Computed values

crystal	symmetry	case	method	remark	result
α-quartz GeO2	-	V_O defect, net magnetization 1 μB (q = +1), 0 μB (q = 0), metastable geometry for q = +1	r²SCAN	one charge is never the lowest (negative U); this method missed its lab check	trap level E_t − E_v (0/+) 0.44 eV; trap depth E_c − E_t (0/+) 3.77 eV
1T-HfS2	-	Ba_Hf defect	DD-RSH-CAM	a lower state may be missing	trap level E_t − E_v (2-/0) 1.53 eV; trap depth E_c − E_t (2-/0) 0.54 eV
Ta on W's site in free-standing monolayer WSe2 (2H) under 4% biaxial tension	-	-	r²SCAN+rVV10 + spin-orbit coupling	a carrier spreads over the cell; such values missed their lab check	trap level E_t − E_v (-/0) 0.38 eV; trap depth E_c − E_t (-/0) 0.58 eV; (0/-1) charge transition level relative to the vacuum level -4.88 eV
4H-CSi	P63mc	V_Si–Mg_Si pair, Si(k) and Si(k) sites, total magnetization 0 μ_B (q = 0) and 1 μ_B (q = -1), metastable structure at q = 0	HSE06	the same atoms are lower as another defect; may be a broken-symmetry spin state	trap level E_t − E_v (-/0) 0.66 eV; trap depth E_c − E_t (-/0) 2.48 eV
rutile O2Ti	-	Cl_i defect	DD-RSH-CAM	a lower state may be missing; an unsure finite-size correction; this method missed its lab check	trap level E_t − E_v (3+/5+) 2.02 eV; trap depth E_c − E_t (3+/5+) 2.10 eV
Al2MgO4 spinel	-	Hf_Mg defect	r²SCAN with HSE06 band edges	spin-orbit coupling matters here, and is left out; less sure for a partly filled d or f shell; the host's gap may be too narrow	trap level E_t − E_v (-/+) 6.79 eV; trap depth E_c − E_t (-/+) 0.39 eV
monoclinic HfO2	P21/c	Nb on Hf's site next to Sr on Hf's site, in its lowest form at each charge	DD-r²SCAN	the pair may not be bound; not checked against measurements	trap level E_t − E_v (3-/2-) 5.50 eV; pressure coefficient of the (-2/-3) transition level relative to the valence band maximum 39 meV/GPa; shift per unit pressure of the (-2/-3) trap depth measured from the conduction band edge, E_C − E_T -31 meV/GPa
YAG (Al5O12Y3)	-	Pb_Al defect, site 16a, first coordination shell 6 × O, average site–O distance 1.92 Å	HSE06	spin-orbit coupling matters here, and is left out; the host's gap may be too narrow; this method missed its lab check	trap level E_t − E_v (-/+) 3.77 eV; trap depth E_c − E_t (-/+) 2.51 eV